| formula | system | functional | result |
|---|---|---|---|
| wurtzite ZnO alloyed with Be at 8.33% of the cation sites | (0001) film, +2% biaxial strain, one Zn$_{44}$Be$_4$O$_{48}$ SQS | r2SCAN+rVV10 | effective coordination number around Zn 4.0; average bond length l$_{av}$ of Zn 1.979 Å; effective coordination number around Be 4.0; average bond length l$_{av}$ of Be 1.703 Å; effective coordination number around O 3.8; average bond length l$_{av}$ of O 1.936 Å |
| zinc-blende-type ZnO alloyed with Na and Ga at cation fractions of 25% and 25%, respectively | fully relaxed, single Zn$_{24}$Na$_{12}$Ga$_{12}$O$_{48}$ SQS | r2SCAN+rVV10 | effective coordination number around Zn 3.7; average bond length l$_{av}$ of Zn 1.959 Å; effective coordination number around Ga 3.9; average bond length l$_{av}$ of Ga 1.862 Å; effective coordination number around Na 3.9; average bond length l$_{av}$ of Na 2.189 Å |
| h-BN-like layered hexagonal ZnO (layers held flat) | epitaxially strained to the (0001) plane of the wurtzite phase at -1% biaxial strain | r2SCAN+rVV10 | effective coordination number around Zn 3.1; average bond length l$_{av}$ of Zn 1.848 Å; effective coordination number around O 3.1; average bond length l$_{av}$ of O 1.848 Å |
| zincblende ZnO with 33.3% Be cation substitution | fully relaxed, single Zn$_{32}$Be$_{16}$O$_{48}$ SQS | r2SCAN+rVV10 | effective coordination number around Zn 4.0; average bond length l$_{av}$ of Zn 1.953 Å; effective coordination number around Be 4.0; average bond length l$_{av}$ of Be 1.684 Å; effective coordination number around O 3.4; average bond length l$_{av}$ of O 1.811 Å |